{"compound": "Ir_4 on low-temperature (α) cristobalite SiO₂(101), 4.9 Cl·nm⁻²", "method": "r2SCAN+rVV10", "remark": "this method missed its lab check; reactions weren't searched for, so a lower one may exist", "relative energy of the surface-bond-cleaving geometry versus the lowest-lying intact geometry [eV]": -4.23}